reaction Ru(C6H6)(tmm)* → Ru(tmm)* + C6H6* on Ru(0001) precovered with 10.1 O per nm², 1.59 nm² cell, tmm: trimethylenemethane | RPBE//rev-vdW-DF2 (remark: the path may rise further; only an estimate, as no saddle converged) | energy of the activated complex relative to the reactant in the gas phase 1.00 eV
loss of one F atom from adsorbed MoO2F2 to the Mo(110) surface, leaving MoO2F* and F*, at an aluminum precoverage of 14.3 atoms per nm², cell cross-section 1.12 nm^2 | optB88-vdW//rev-vdW-DF2 (remark: the same calculation in rev-vdW-DF2 missed its lab check on clean surfaces' barriers) | energy of the activated complex relative to the reactant in the gas phase -3.50 eV | ΔE_TS relative to the clean surface (gas-phase reference for both) 0.17 eV